DFT results

Q: What does DFT-r2SCAN give for TaWIr$_{2}$ (space group Pmmm)?
A: The reflectance (450 nm) is 57 %, the reflectance (550 nm) is 54 %, the reflectance (633 nm) is 50 % and the reflectance (650 nm) is 49 %.

Task: estimate the DFT-r2SCAN result for Zr6SnTe (space group Pm-3).
Answer: reflectance (450 nm) 48 %, reflectance (550 nm) 58 %, reflectance (633 nm) 59 % and reflectance (650 nm) 59 %

Q: What does DFT-r2SCAN give for Hf6AuIn (space group Pm-3)?
A: The reflectance (450 nm) is 58 %, the reflectance (550 nm) is 67 %, the reflectance (633 nm) is 69 % and the reflectance (650 nm) is 69 %.

Task: estimate the r²SCAN+rVV10 result for ScTiTe$_{4}$ (space group P2/m).
Answer: reflectance (450 nm) 30 %, reflectance (550 nm) 37 %, reflectance (633 nm) 42 % and reflectance (650 nm) 43 %

Q: What does DFT-r2SCAN give for Y2InGe2 (space group P4/mbm)?
A: The reflectance (450 nm) is 53 %, the reflectance (550 nm) is 49 %, the reflectance (633 nm) is 58 % and the reflectance (650 nm) is 59 %.

Task: estimate the DFT-r2SCAN result for Sc$_{3}$C$_{2}$ (space group R$\bar{3}$c).
Answer: reflectance (450 nm) 35 %, reflectance (550 nm) 39 %, reflectance (633 nm) 42 % and reflectance (650 nm) 43 %

Q: What does DFT-r2SCAN give for RhIr2Te6 (space group C2/m)?
A: The reflectance (450 nm) is 54 %, the reflectance (550 nm) is 50 %, the reflectance (633 nm) is 48 % and the reflectance (650 nm) is 48 %.

Task: estimate the DFT-r2SCAN result for NiZn2 (space group Cmcm).
Answer: reflectance (450 nm) 44 %, reflectance (550 nm) 48 %, reflectance (633 nm) 57 % and reflectance (650 nm) 58 %